Simulation summary

r2SCAN+rVV10//rev-vdW-DF2 gives RhCl(CO)2(ads) → RhCl(CO)(ads) + CO(ads) on H-covered Rh(111), initial H coverage 11.9 atoms nm⁻² (1.01 nm² cell) (remark: the same calculation in rev-vdW-DF2 missed its lab check on clean surfaces' barriers; the slab's lower magnetic state isn't used) an activation energy from the adsorbed reactant of 0.14 eV, a transition-state level on the energy profile, with the gas-phase reactant as zero of -3.05 eV and a ΔETS relative to the clean surface (gas-phase reference for both) of 0.78 eV. r2SCAN+rVV10 gives zinc-blende-type AlN alloyed with Mg and Hf at cation fractions of 12.5% and 12.5%, respectively (stress-free, one quasi-random Al36Mg6Hf6N48 cell) an effective number of nearest neighbors of N of 3.9 and a mean bond distance of N to its bonded neighbours of 1.929 angstrom. HSE06 ΔSCF on r2SCAN+rVV10 geometries gives a surface O atom (bonded to Si, and to Hf of the adsorbate; level with the adsorbate-free surface's top heavy atom; one of 2 alike) beside the adsorbed product of the step O-H* + O-Hf(NEtMe)3* → (O)2Hf(NEtMe)2* + HNEtMe (earlier: Hf(NEtMe)4 binds at O-H and loses NEtMe as HNEtMe) on (101)-oriented α-cristobalite SiO2 with a single-silanol surface concentration of 4.9 × 10¹⁴ cm⁻² (coverage 0.61 per nm²) (remark: its lab check passed, but had no case like this; the product may have lower forms) an O 1s core-electron binding energy (CEBE) from the adsorbate-free substrate's vacuum level on a scale anchored to one measured line of 536.96 eV and an O 1s chemical shift referenced to the substrate's own O 1s line of -0.99 eV. DFT (r2SCAN) predicts that a Zn atom (bonded to 5 O; 2.42 Å from the defect) at interstitial H (charge +1; as a hydroxyl; nearest metals Zn at 2.4 Å, Zn at 2.4 Å, Zn at 2.6 Å, Zn at 2.7 Å and Zn at 2.7 Å) in indium zinc oxide (amorphous, 1 In per 5 Zn) (remark: not checked against measurements; a learned potential made the glass; without the cell's charged background, about 0.2 eV higher per unit of positive charge; with the core hole its sign may differ) has an initial-state Zn 1s core-level binding energy shift relative to the Zn average in the defect-free film of -0.41 eV and a Zn 1s binding energy shift in the initial-state approximation, relative to the same atom without the defect of 0.19 eV.